First-principles data

Task: estimate the DFT-LDA result for YAl₂CNO (space group R-3m, #166).
Answer: formation energy -1.8 eV/atom

Q: What does HSE give for Co₂Ga₂Ge (space group P-3m1, #164)?
A: The formation energy is 0.0 eV/atom.

Task: estimate the GGA-PBEsol result for Ta₃NbNi₄Ga₄ (space group P-43m, #215).
Answer: formation energy -0.4 eV/atom

Task: estimate the r²SCAN result for Au₃Cd₂ (space group I4/mmm, #139).
Answer: formation energy -0.2 eV/atom